DFT results

Within HSE06, tetragonal GaSn2Sb in #122 is found to have a calculated E_gap of 0.0 eV.

Within HISS+SOC, the (001) surface of orthorhombic La5P4As in #71 (thickness t = 10.6 Å) is found to have a calculated E_gap of 0.0 eV.

The (110) surface of cubic Rb2AgNiF6 in #225 (thickness t = 5.9 Å) was studied in PBEsol+DMFT, where its calculated E_gap equals 0.0 eV.

The (110) surface of cubic SiN2 in #205 (thickness t = 6.3 Å) was studied in HSE06, where its calculated E_gap equals 1.8 eV.

monoclinic Cu2HgGeS3Se in #8 was studied in PBEsol (remark: doubtful: the gap is so narrow that the bands may be crossed or inverted), where its calculated E_gap equals 0.1 eV.

Within r²SCAN, the (100) surface of Ca2AsH in P4/nmm (10.9 Å film) is found to have a calculated E_gap of 1.4 eV.

The (010) surface of HfGeN2O in Cc (9.3 Å film) was studied in PBEsol (remark: doubtful: the cells may differ in a second way, such as a distortion that only some of them made, so their differences needn't come from the stated change), where its calculated E_gap equals 1.7 eV.

The (001) surface of orthorhombic HfPtGe in #62 (thickness t = 15.3 Å) was studied in WC, where its calculated E_gap equals 0.0 eV.

The (110) surface of tetragonal Ca5PdAu4 in #123 (thickness t = 5.0 Å) was studied in HSE06, where its calculated E_gap equals 0.0 eV.

Within r²SCAN, the (110) surface of tetragonal Zr4NiZn3 in #123 (thickness t = 4.6 Å) is found to have a calculated E_gap of 0.0 eV.

The (0001) surface of hexagonal MnPt3 in #194 (thickness t = 6.7 Å) was studied in r²SCAN, where its calculated E_gap equals 0.0 eV.

The (110) surface of cubic ZrAuGa in #216 (thickness t = 17.6 Å) was studied in HSE06, where its calculated E_gap equals 0.0 eV.